Nb2Cu, (001) film, about 9 Å thick, with Cr for the outermost Nb by PBEsol+SOC -> electron work function 3.95 eV
Sc8Ta(001) slab (space group I4/mmm), 9.0-Å-thick slab by r²SCAN+SOC -> electron work function 3.15 eV
MgPtPdGe (space group F-43m), neutral Ge vacancy, 32-atom cell, μi = μi(pure element) by GGA-PBEsol (remark: doubtful) -> ΔEf 1.46 eV
Ta5Ru(010) slab (space group Cmmm), 13.7-Å-thick slab by DFT-LDA -> electron work function 4.55 eV
ordered Hf0.375Zr0.625N (space group R-3m), Ti substituting for Zr (site 3 of 3), substitution level 1/10 by PET-OMat-S (machine-learned potential) -> energy of substitution 0.39 eV
Sc2TiGa9 (space group P4/mmm), neutral Ga vacancy (site 2 of 4), 24-atom supercell by HISS -> density of states N(E) averaged over approximately EF ± 0.4 eV 0.278 states/eV per atom
K2PdS2(010) slab (space group Cmc2_1), 5.7-Å-thick slab by AM05 -> ionization potential 2.30 eV
TaW2ReSe8 (space group Pmm2) by r²SCAN+D3(BJ) -> spin polarization around the Fermi energy 7.00 %, largest local magnetic moment (spin contribution) 0.382 μ_B, Poisson's ratio (Voigt–Reuss–Hill average) 0.208
AgRa2ReS5O (space group I4mm) by r2SCAN meta-GGA -> formation enthalpy -1.15 eV per atom
WReS3Se (space group Cm) by rVV10 -> density of states N(E) averaged over approximately EF ± 0.2 eV 0.484 states/eV per atom
ZrSe2Cl2 (space group C2/m) by DFT-LDA -> electron effective mass 0.59 m0
RhCo2Ni3Al6 (space group Amm2), neutral Co on the Al site (next to 6 Al, 4 Co, 2 Ni and 2 Rh), 24-atom cell, μi = μi(pure element) by BEEF-vdW (remark: doubtful: it includes the strain energy of another functional's geometry) -> ΔEf 1.79 eV